{"formula": "a Si dangling bond (backed by three Si) near the interface of Al2O3 on Si(001)", "case": "0.5 Å into the Si from interface 2, the lower (001) face of Si against Al2O3, total charge 0, reaction: among the atoms of Si• + HCl, a step that breaks O-H", "xc": "r2SCAN meta-GGA", "remark": "one path at one site in one model; the path dips below its end; not checked against measurements", "FS energy referenced to the separated reactants, neutral dangling bond and gas-phase HCl [eV]": 0.28}